Simulation summary

Task: estimate the r2SCAN result for ordered Mg$_{0.75}$Hg$_{0.25}$O in Pmn2$_1$ (remark: signs depend on the cell's orientation).
Answer: SHG coefficient d$_{33}$ -8.29 pm/V, SHG coefficient d$_{32}$ 1.87 pm/V and SHG coefficient d$_{31}$ 1.86 pm/V

Q: What does r2SCAN+U give for NiIrTeO$_6$ in P$\bar{3}$1c (at 300 kelvin)?
A: The median free path ℓ of the phonons that carry heat is 45 nm, the median group velocity of heat-carrying phonons is 2.9 km s⁻¹ and the median τ of heat-carrying phonons is 14 ps.